Calculated properties

When AlH2F adsorbed on Rh(111) is calculated with detailed balance with unit sticking on RPBE//rev-vdW-DF2 (remark: the same calculation in rev-vdW-DF2 missed its lab check on binding energies; a bond is so stretched that an adsorbate may be little more than its pieces), the desorption rate constant at 200 °C, log10(k/s⁻¹) is -14.4, the desorption rate constant at 300 °C, log10(k/s⁻¹) is -9.1 and the desorption rate constant at 400 °C, log10(k/s⁻¹) is -5.4.
We ran harmonic transition-state theory on rev-vdW-DF2 on the reaction N2H4* + F* → NH2NH* + HF* on Ir(111) precovered with 7.8 F per nm² (1.03 nm² cell) (remark: this method missed its lab check on clean surfaces' barriers; a lower minimum lies just before the saddle; may be too fast, as any rise to the separated fragments isn't counted) and found that its base-10 logarithm of the per-site forward rate constant in s⁻¹ at 200 °C and unit coverages is 8.1, its base-10 logarithm of the per-site forward rate constant in s⁻¹ at 300 °C and unit coverages is 9.0 and its base-10 logarithm of the per-site forward rate constant in s⁻¹ at 400 °C and unit coverages is 9.6.
When the aqueous conversion of [In(NH2OH)(OH)(H2O)4]²⁺ (octahedral, singlet, ligand bound by 1 O on N, protonated at amine N) to [In(NH2OH)(OH)(H2O)5]²⁺ (pentagonal bipyramidal, singlet, ligand bound by 1 amine N, protonated at O on N) (balanced by liquid water; ligand, in any protonation state: hydroxylamine) is calculated with r2SCAN-D4/SMD//B3LYP-D4 with no outer waters (remark: not checked against measurements), the standard Gibbs energy change at 25 °C is 25.6 kJ mol⁻¹.
We ran optB88-vdW//rev-vdW-DF2 on the reaction CH2C* → CHC* + H* on Si-terminated C49-TiSi2(021) (axes a < c < b) (remark: not checked against measurements) and found that its reaction energy at infinite separation of the adsorbed species is 0.04 eV.
We ran r2SCAN+rVV10 on the reaction O-Hf(C5H5)(NMe2)2* + HCOOH → O-Hf(C5H5)(NMe2)(O2CH)* + HNMe2 (co-reactant's ligand exchange; following O-H* + HfCp(NMe2)3 → O-Hf(C5H5)(NMe2)2* + HNMe2; the grafted Hf is bonded to one O of the surface) on hydroxylated α-cristobalite SiO2(101) with 4.9 single silanols per nm² (surface cell area 1.63 nm²) (remark: not checked against measurements) and found that its pre-reaction adsorption energy, negative when bound is -0.45 eV, its reaction energy ΔE, separated reactants → separated products is -0.78 eV, its energy change from the separated reactants to the separated products, at the energetically preferred site found is -0.96 eV, its product-complex energy relative to the separated reactants (products adsorbed, not yet desorbed) is -1.43 eV and its desorption energy of the gaseous product is 0.65 eV.
We ran r2SCAN on r2SCAN+rVV10 geometries on 2H-phase WS2 (P63/mmc) with 2% V-for-W substitution (dopant concentration 3.7×10²⁰ cm⁻³) (layered bulk, periodic dopants (q = 0), undoped r2SCAN+rVV10 cell, w/o SOC) (remark: the same calculation in HSE06 missed its lab check) and found that its calculated energy gap change of the dopant-free host with an equal number of holes in a homogeneous neutralizing background is 0.005 eV, its optical effective mass for the same hole doping modelled by a uniform neutralising background instead of dopants is 0.713 m_e and its unscreened plasma energy Ep of the host crystal with the same hole density compensated by jellium instead of dopant ions is 0.843 eV.
We ran DFT (PBEsol) on a single Ru adatom on monolayer 1T-PtSe2 (unreacted with the surface) (remark: the same calculation in r2SCAN+rVV10 missed its lab check) and found that its adatom adsorption energy vs. free atom, sign chosen so that positive means bound is 3.97 eV.
We ran r2SCAN+rVV10 on Pca2₁ HfO2 ((011) film, +1% biaxial strain, lowest-barrier unconstrained switching path found, 32 f.u.) (remark: the saddle is unconfirmed) and found that its volume per cation at the transition state is 32.94 Å³ and its calculated electronic band gap (at the transition state) is 5.08 eV.